Rh₃LaB₂ (P6/mmm) by r2SCAN meta-GGA => calculated density 9.52 g cm⁻³, energy above the convex hull of competing phases 20 meV per atom, cohesive energy 6.14 eV/atom, electronic density of states at the Fermi level N(EF) 0.49 per eV per atom
VMg₃O₄ (P2/c) by r²SCAN+U => calculated density 4.11 g cm⁻³, energy above the convex hull of competing phases 4 meV per atom
Si₃BN₅ (R3̄) by r2SCAN meta-GGA => net spin moment 0.0 Bohr magnetons per atom
Mn₃SiSe₅ (Pmn2₁) by r²SCAN+rVV10 => net spin moment 0.0 Bohr magnetons per atom
ThCaSrPo₄ (P2/m) by r2SCAN meta-GGA => volume 42 Å^3/atom
Cd₄SiAs₂Te₃ (C2) by r²SCAN+rVV10 => net spin moment 0.0 Bohr magnetons per atom
PtNiS₂ (P4₂/mmc) by r²SCAN+rVV10 => E_f -0.4 eV/atom
BNO₄(130) surface (Pbcm) by r²SCAN+rVV10 => specific surface energy 0.2 J/m2